1. K2MgSn in P63/m: r2SCAN density 2.30 g/cm³, energy above competing phases 167 meV/atom, cohesive energy 1.74 eV/atom, states at Fermi level 0.54 per eV per atom
2. CsCl-type TbMg: r2SCAN density 5.54 g/cm³, energy above competing phases -22 meV/atom, states at Fermi level 1.31 per eV per atom
3. Nb3Ge (niobium-germanium) in #1: r2SCAN density 8.31 g/cm³, energy above competing phases 71 meV/atom, cohesive energy 6.11 eV/atom, states at Fermi level 0.66 per eV per atom; vs expt.: Nb3Ge (β-W type, Pm-3n): density = 8.47 g/cm³ (X-ray density)
4. Ni3 O8 Zn2 in #12: r²SCAN+U density 5.73 g/cm³, energy above competing phases 81 meV/atom
5. H2 N3 O9 Rb1 in #1: r²SCAN+rVV10 density 2.38 g/cm³, energy above competing phases 9 meV/atom, cohesive energy 3.74 eV/atom
6. AlTiO3 in R-3: r2SCAN density 4.28 g/cm³, energy above competing phases 46 meV/atom, cohesive energy 6.55 eV/atom
7. Nb3Re2Sn2 in I4/mmm: r2SCAN density 11.60 g/cm³, cohesive energy 5.91 eV/atom, states at Fermi level 0.339 per eV per atom
8. As8 Sr3 Te3 in #11: r²SCAN+rVV10 density 5.03 g/cm³, energy above competing phases 34 meV/atom, cohesive energy 3.54 eV/atom
9. Cl2 Dy1 I1 in #12: optB86b-vdW density 4.40 g/cm³, energy above competing phases 31 meV/atom
10. As3 Cs1 Pr1 Ru4 Si1 in #99: r2SCAN density 7.23 g/cm³, energy above competing phases 15 meV/atom, states at Fermi level 0.33 per eV per atom
11. RbV4O10 in Cmcm: r2SCAN density 3.63 g/cm³, energy above competing phases 1 meV/atom, cohesive energy 5.74 eV/atom, states at Fermi level 0.15 per eV per atom
12. Fe12 O13 in #1: r²SCAN+U+rVV10 density 5.62 g/cm³